## am-InGaZnO4 with a surface OH concentration of 6.9 per nm², surface Zn atom (bonded to H and 3 O; 3.4 Å below the adsorbate-free surface's top heavy atom) beside intact adsorbed SiHCl3, adsorption density 0.86 nm⁻²
HSE06 ΔSCF on r²SCAN+rVV10 geometries results
remark: its lab check passed, but had no case like this; one small patch, and a learned potential made the glass; the surface is metastable, as it has a lower form; at best metastable, as a reacted form is lower; a bond of the surface opens
EB(Zn 2p3/2) − EB(substrate Zn 2p3/2): 0.24 eV